Computed values

[DFT (PBEsol)] Fe-Pt-Pd compound Fe4PtPd3 [Cmmm, No. 65], neutral V_Pd (site 2 of 3), 32 atoms/cell: D(E) averaged from about 0.4 eV below to about 0.4 eV above EF = 0.800 states/eV per atom, spin polarisation in the vicinity of the Fermi level = -53.98 %, net spin magnetic moment per cell = 51.73 μ_B, highest spin magnetic moment among all atomic sites = 2.959 μ_B
[WC] scandium nickel antimonide ScNi2Sb [Fm-3m, No. 225], Ga_Sb, substitution level 1/8: D(E) averaged from about 0.4 eV below to about 0.4 eV above EF = 0.530 states/eV per atom